Computed values

compound	symmetry	system	theory	remark	result
LuNi4P2	P42/mnm	(001) surface, 3.5 Å film	PBEsol	-	average nearest-neighbor distance ⟨dNN⟩ 2.241 Å; vertical distance between the film's topmost and bottommost nuclei 2.021 Å; smallest interatomic separation 2.159 Å
ZrSnS2Se2	Pm	sheet, 2 layers thick	PBE+D3(BJ)	-	average nearest-neighbor distance ⟨dNN⟩ 2.592 Å; vertical height h between the lowest and highest atoms 9.198 Å; average layer spacing d_avg 5.969 Å
(1 1 0)-oriented RuNiCu3 surface	I4mm	film 3.6 angstroms in thickness	PBEsol	-	average nearest-neighbor distance ⟨dNN⟩ 2.391 Å; vertical distance between the film's topmost and bottommost nuclei 1.792 Å; smallest interatomic separation 2.298 Å
CdI2-type magnesium diiodide	-	sheet, 3 layers thick	PBE+D3(BJ)	-	average nearest-neighbor distance ⟨dNN⟩ 2.914 Å; vertical height h between the lowest and highest atoms 17.04 Å; average layer spacing d_avg 6.840 Å
rhombohedral Bi2Se3	R-3m	sheet, 3 layers	PBE+D3(BJ)	-	average nearest-neighbor distance ⟨dNN⟩ 2.902 Å; vertical height h between the lowest and highest atoms 26.03 Å; average layer spacing d_avg 9.512 Å
Pb3STe2	P-3m1	(10-10) surface, 15.6 Å film	PBE	-	average nearest-neighbor distance ⟨dNN⟩ 3.001 Å; vertical distance between the film's topmost and bottommost nuclei 14.61 Å; smallest interatomic separation 2.784 Å
(0 1 0)-oriented Li2FeCoO4 surface	C2/m	film 5.6 angstroms in thickness	PBEsol	-	average nearest-neighbor distance ⟨dNN⟩ 1.901 Å; vertical distance between the film's topmost and bottommost nuclei 4.247 Å; smallest interatomic separation 1.821 Å
(1 0 0)-oriented D022 vanadium trialuminide surface	-	film 7.5 angstroms in thickness	PBE	-	average nearest-neighbor distance ⟨dNN⟩ 2.653 Å; vertical distance between the film's topmost and bottommost nuclei 5.784 Å; smallest interatomic separation 2.591 Å
LaGa2	-	(10-11) film, approximately 9 Å thick, with Li on the outermost Ga sites	PBE	-	average nearest-neighbor distance ⟨dNN⟩ 2.794 Å; vertical height h between the lowest and highest atoms 7.715 Å; distance from a substituted site to the nearest host atom in the film 2.636 Å
(11-20)-oriented Pb4GeSeTe4 surface	R3m	film 6.6 angstroms in thickness	PBEsol	-	average nearest-neighbor distance ⟨dNN⟩ 2.839 Å; vertical distance between the film's topmost and bottommost nuclei 4.495 Å; smallest interatomic separation 2.550 Å
vacancy-ordered double perovskite caesium hexachloroplumbate(IV)	-	(1 1 0)-oriented surface, film 3.8 angstroms in thickness	PBE	-	average nearest-neighbor distance ⟨dNN⟩ 2.794 Å; vertical distance between the film's topmost and bottommost nuclei 3.601 Å; smallest interatomic separation 2.589 Å
ordered NaIn0.5Ga1.5O3	-	sheet	PBE	-	average nearest-neighbor distance ⟨dNN⟩ 1.941 Å; vertical height h between the lowest and highest atoms 3.628 Å; lattice constant a 5.624 Å; mean separation ⟨d⟩ between indium and its 3 closest neighbors 2.155 Å; mean separation ⟨d⟩ between sodium and its 3 closest neighbors 2.194 Å
(0001)-oriented hcp scandium surface	P63/mmc	film 10.3 angstroms in thickness	PBE	-	average nearest-neighbor distance ⟨dNN⟩ 3.151 Å; vertical distance between the film's topmost and bottommost nuclei 7.612 Å; smallest interatomic separation 3.151 Å
tantalum(IV) telluride	P63/mmc	sheet, 1-layer slab	PBE+D3(BJ)	-	average nearest-neighbor distance ⟨dNN⟩ 2.794 Å; vertical height h between the lowest and highest atoms 3.703 Å; lattice constant a 3.625 Å
IrV	-	(110) film, approximately 8 Å thick, with Pt on the outermost Ir sites	PBEsol	-	average nearest-neighbor distance ⟨dNN⟩ 2.585 Å; vertical height h between the lowest and highest atoms 5.663 Å; distance from a substituted site to the nearest host atom in the film 2.617 Å
(0 1 0)-oriented RuAl2N3 surface	Pmmn	film 6.2 angstroms in thickness	PBEsol	-	average nearest-neighbor distance ⟨dNN⟩ 2.014 Å; vertical distance between the film's topmost and bottommost nuclei 4.240 Å; smallest interatomic separation 1.955 Å
rock-salt BaO	Fm-3m	(110) surface, 7.9 Å film	PBE	-	average nearest-neighbor distance ⟨dNN⟩ 2.519 Å; vertical distance between the film's topmost and bottommost nuclei 5.940 Å; smallest interatomic separation 2.512 Å
(1 1 0)-oriented ordered Ga0.5Al0.5N surface	P4/mmm	film 10.3 angstroms in thickness	PBEsol	-	average nearest-neighbor distance ⟨dNN⟩ 2.048 Å; vertical distance between the film's topmost and bottommost nuclei 8.434 Å; smallest interatomic separation 1.990 Å
MoReS4	Cc	sheet, 1-layer slab	r²SCAN+D3(BJ)	-	average nearest-neighbor distance ⟨dNN⟩ 2.377 Å; vertical height h between the lowest and highest atoms 3.235 Å; lattice constant a 5.452 Å; b-axis length 6.380 Å
ordered Sb2Se1.5Te1.5	C2/m	sheet, 2 layers thick	PBE+D3(BJ)	-	average nearest-neighbor distance ⟨dNN⟩ 2.889 Å; vertical height h between the lowest and highest atoms 16.98 Å; average layer spacing d_avg 9.730 Å
ordered W0.5Mo0.5Te2	Cm	sheet, 2 layers thick	PBE+D3(BJ)	-	average nearest-neighbor distance ⟨dNN⟩ 2.720 Å; vertical height h between the lowest and highest atoms 10.52 Å; average layer spacing d_avg 6.884 Å
(0 1 0)-oriented ordered Sn0.5Ge0.5O2 surface	Pmn21	film 9.3 angstroms in thickness	PBE	-	average nearest-neighbor distance ⟨dNN⟩ 1.941 Å; vertical distance between the film's topmost and bottommost nuclei 9.054 Å; smallest interatomic separation 1.889 Å
(0001)-oriented Nb3Te4 surface	P63/m	film 7.3 angstroms in thickness	PBE	-	average nearest-neighbor distance ⟨dNN⟩ 2.713 Å; vertical distance between the film's topmost and bottommost nuclei 6.070 Å; smallest interatomic separation 2.631 Å
(11-20)-oriented Nb2MoCN2 surface	P-6m2	film 7.4 angstroms in thickness	PBE	-	average nearest-neighbor distance ⟨dNN⟩ 2.119 Å; vertical distance between the film's topmost and bottommost nuclei 5.830 Å; smallest interatomic separation 1.997 Å
(11-20)-oriented MnFe3 surface	P-6m2	film 3.7 angstroms in thickness	PBEsol	doubtful	average nearest-neighbor distance ⟨dNN⟩ 2.230 Å; vertical distance between the film's topmost and bottommost nuclei 2.252 Å; smallest interatomic separation 2.146 Å
TaNbC2	R-3m	(10-10) surface, 3.7 Å film	PBE	-	average nearest-neighbor distance ⟨dNN⟩ 2.106 Å; vertical distance between the film's topmost and bottommost nuclei 2.322 Å; smallest interatomic separation 2.083 Å
InSe	Pnnm	(010) surface, 22.1 Å film	PBEsol	-	average nearest-neighbor distance ⟨dNN⟩ 2.676 Å; vertical distance between the film's topmost and bottommost nuclei 19.35 Å; smallest interatomic separation 2.643 Å
(11-20)-oriented MnHgTe2 surface	R3m	film 9.1 angstroms in thickness	PBEsol	not the ground state	average nearest-neighbor distance ⟨dNN⟩ 2.685 Å; vertical distance between the film's topmost and bottommost nuclei 7.448 Å; smallest interatomic separation 2.644 Å
AlCu	-	(100) film, approximately 9 Å thick, with Pt on the outermost Al sites	PBEsol	-	average nearest-neighbor distance ⟨dNN⟩ 2.420 Å; vertical height h between the lowest and highest atoms 7.373 Å; distance from a substituted site to the nearest host atom in the film 2.409 Å
(0 0 1)-oriented chromium diantimonide surface	Pnnm	film 4.7 angstroms in thickness	PBEsol	-	average nearest-neighbor distance ⟨dNN⟩ 2.623 Å; vertical distance between the film's topmost and bottommost nuclei 2.961 Å; smallest interatomic separation 2.609 Å
(0 0 1)-oriented FeTi2S2Se2 surface	C2/m	film 5.2 angstroms in thickness	PBEsol	doubtful	average nearest-neighbor distance ⟨dNN⟩ 2.341 Å; vertical distance between the film's topmost and bottommost nuclei 4.731 Å; smallest interatomic separation 2.317 Å
Y2C	-	(11-20) film, about 7 Å thick, with Sc for the outermost Y	PBEsol	-	average nearest-neighbor distance ⟨dNN⟩ 2.195 Å; vertical height h between the lowest and highest atoms 4.908 Å; distance from a substituted site to the nearest host atom in the film 2.148 Å